Ba₂Ti₆O₁₃ (barium titanium oxide) (space group C2/m, #12), (001) face, terminated by O over Ti (out of BaTi) and O, from the bulk band edges
functional: HSE
ionization potential: 3.5 eV

Tl₂ZrI₅Cl (space group I4mm, #107)
functional: r2SCAN+rVV10
computed smallest direct gap including spin–orbit coupling (SOC): 1.38 eV

Bi₂Te₀.₃₃₃Se₂.₆₆₇ (space group R-3m, #166), randomly mixed alloy
functional: HSE
gap from the valence-band maximum to the conduction-band edge at zone-boundary k = (0, 0, 1.5): 1.05 eV

G-La₂Si₂O₇, La vacancy diffusion, ion charge: 3, path: the easiest
functional: HSE06 on a learned potential's paths
migration barrier: 2.11 eV

intermetallic Ca₆RhPt (space group Amm2, #38)
functional: r2SCAN+rVV10
E_exf: 57.0 meV/Å²
E_exf: 271 meV/atom
density of states D(EF) of the free-standing layer: 0.44 per eV per atom
monolayer work function: 3.02 eV
layer thickness d (between outermost atomic centres): 4.26 Å

δ-AuSn (space group P6₃/mmc, #194), dilute solid solution of iron
functional: r²SCAN
remark: it replaces Au; with a chemical potential of -0.21 eV for the replaced atom
solution energy E_sol (elemental solute reference): 0.57 eV

orthorhombic Sr₂Ge (space group Pnma, #62), (101) face, terminated by Sr over SrGe
functional: r²SCAN
work function Φ: 2.2 eV

PdSeO3 (space group P21/m), interstitial Cu
functional: r2SCAN+rVV10 with HSE06 band edges
remark: further charges may be stable
number of unpaired electrons in the +1 charge state: 0.00
number of unpaired electrons in the 0 charge state: 1